{"formula": "Zr segregant at the N-terminated Ru(0001)/TiN(111) coincidence interface", "case": "A = 1.01 nm² per solute, coincidence lattice of 16:13 surface meshes, azimuthal rotation 13.9°, TiN strained by 0.3% and 0.3%", "xc": "RPBE", "remark": "not checked against measurements; an idealized interface, with no sites tried inside the TiN", "ΔE_seg for the most stable segregation site, bulk Ru substitutional reference (negative = attractive) [eV]": -2.61}